Computed values

[r2SCAN+D3(BJ)] hexagonal Ni3GeTe2 (No. 194): density of states within about 0.4 eV of the Fermi level = 0.539 states/eV per atom
[HSE06] monoclinic InAl2B2As5 (No. 8): calculated band gap = 0.81 eV
[PET-OMAD-S (machine-learned potential)] TiNbCAs (P-3m1), neutral C-on-Ti antisite, 32-atom cell, from the pure elements: formation energy = 6.52 eV
[LDA] trigonal Zn2Al3 (No. 164), (10-10) surface, 9.7 Å slab (remark: doubtful: it includes the strain energy of another functional's geometry): surface energy = 1.06 J/m2